DFT results

DFT (LDA) predicts that Ag3Sn [P-6m2] (at 7.5 GPa) has an a-axis lattice constant of 2.939 Å, a cell parameter along the c axis of 9.086 Å, a volumetric mass density of 10.80 g cm⁻³, a mean nearest-neighbour (NN) spacing of 2.798 Å, a minimum first-shell distance around Sn of 2.911 Å and a d_max from Sn to its first coordination shell of 2.939 Å. Experimentally, Ag3Sn (Pmmn) at ambient pressure has a density of 9.83 g/cm³ (aged filings).
SevenNet-l3i5 (machine-learned potential) predicts that ordered Sn0.5Si0.5O2 [No. 65] (-3% isotropic strain within the (001) plane) has a mean atomic volume of 9.8 Å³ per atom.